Computed values

formula  space group  system  method  remark  result  experimental value
WPt5  P4/mmm  -  DFT (r2SCAN)  -  energy of formation -0.15 eV/atom  -
Ba3BiAs4  Immm  +1.5% uniaxial strain along [001]  DFT-PBEsol  -  computed band gap 0.00 eV  -
MgAl2O4 spinel  Fd-3m  -0.5% biaxial strain in the (110) plane  rigid-ion Morse (force field)  -  energy relative to the unstrained cell 0.541 meV/atom; mean in-plane stress, positive in tension -1.853 GPa  -
Co3Ni4  I4/mmm  -  PET-OMat-S (machine-learned potential)  -  volume 10.8 Å³/atom  -
B2 MnNi  Pm-3m  -  hybrid DFT (HSE06)  -  spin polarisation near the Fermi level 35.14 %  -
MnTiVO4  Cm  +1.6% biaxial strain in the (010) plane, other dimensions held  DFT-PBEsol  -  spin polarisation near the Fermi level -56.45 %; largest spin moment on one atom 4.188 μB; mean in-plane stress, positive in tension 6.194 GPa  -
C7H4Cl2Se  P2_1/m  -  r²SCAN+D3(BJ)  -  energy of formation 0.07 eV/atom  -
ZrCo5  F-43m  -  DFT (r2SCAN)  -  energy of formation -0.13 eV/atom  -
Pd3CoPtNi5  Pm  -  BEEF-vdW  -  density of states within about 0.2 eV of the Fermi level 1.367 states/eV per atom; spin polarisation near the Fermi level -70.39 %; largest spin moment on one atom 1.883 μB  -
Sr2Mg2SiSn  P2_1/m  -  PET-OMAD-S (machine-learned potential)  -  lowest optical phonon at the zone centre (negative if imaginary) 73.35 cm⁻¹  -
La2Rh3Zn  R-3m  -  PET-MAD-S 1.6 (machine-learned potential)  -  shear modulus (Hill average) 33.03 GPa; Young's modulus (Hill average) 90.04 GPa; elastic constant C11 157.5 GPa; elastic constant C12 65.46 GPa; elastic constant C13 87.51 GPa; elastic constant C33 207.4 GPa  -
C12H4F4Cl2O2  P-1  at 4 GPa  PET-OMat-S+D3(BJ) (machine-learned potential)  -  lowest optical phonon at the zone centre (negative if imaginary) 79.18 cm⁻¹  -
VCo2Pb  Fm-3m  -  DFT (r2SCAN)  -  density of states within about 0.2 eV of the Fermi level 0.618 states/eV per atom; mean Fermi velocity 1.839 10⁵ m/s; spin polarisation near the Fermi level 97.44 %; largest spin moment on one atom 1.177 μB; Poisson's ratio (Hill average) 0.376; longitudinal speed of sound in a polycrystal 4.587 km/s  -
Cs2TlAlCl6  Fm-3m  +1.5% biaxial strain in the (111) plane  DFT-PBEsol  doubtful  mean electron mass 0.43 m_e  -
MgCdBe2Se4  P3m1  -  r²SCAN+D3(BJ)  -  volume 21.7 Å³/atom  -
Mn3Si  Pm-3n  at 8 GPa  PBEsol+SOC  -  density of states within about 0.2 eV of the Fermi level 1.389 states/eV per atom; largest spin moment on one atom 0.486 μB; largest orbital moment on one atom, in size 0.008 μB  Mn3Si (Heusler type, Fm-3m) at ambient pressure: ordered moment = 2 μB (for Mn, Mn I site, approximate)
FeCo3Ru4Ni6  Pm  -  DFT (r2SCAN)  -  volume 11.8 Å³/atom  -
PtCoNi  P3m1  -  DFT (r2SCAN)  -  net moment 0.98 μB/atom  -
Sc4ZrO  C2/c  -  vdW-DF2  doubtful: it includes the strain energy of another functional's geometry  energy of formation -1.08 eV/atom  -
TaNb3Mo3Al  R3  +0.75% biaxial strain in the (11-20) plane  DFT (r2SCAN)  -  volume 16.9 Å³/atom  -
Ta2SnS6  P1  P1 order  rev-vdW-DF2  doubtful: it includes the strain energy of another functional's geometry  energy relative to the C2/m order 31.74 meV/atom  -
Zn5MnPt6  Immm  -  DFT (r2SCAN)  not the ground state  density of states within about 0.4 eV of the Fermi level 0.230 states/eV per atom; spin polarisation near the Fermi level -2.35 %; shear modulus (Hill average) 71.80 GPa; Young's modulus (Hill average) 191.7 GPa; largest spin moment on one atom 4.146 μB; Poisson's ratio (Hill average) 0.335  -
Cd2Zn2SeTe3  P-4m2  -  GW (G0W0 from HSE06)  -  onset of strong absorption (10 per μm) 3.063 eV; reflectance at 589 nm 23.80 %; refractive index at 589 nm 2.904; extinction coefficient at 589 nm 0.043; refractive index at 193 nm 1.987; extinction coefficient at 193 nm 2.213  -
2H-CuAlO2  P6_3/mmc  +0.5% biaxial strain in the (10-10) plane  DFT-PBEsol  -  energy relative to the unstrained cell 0.549 meV/atom; mean in-plane stress, positive in tension 2.368 GPa  -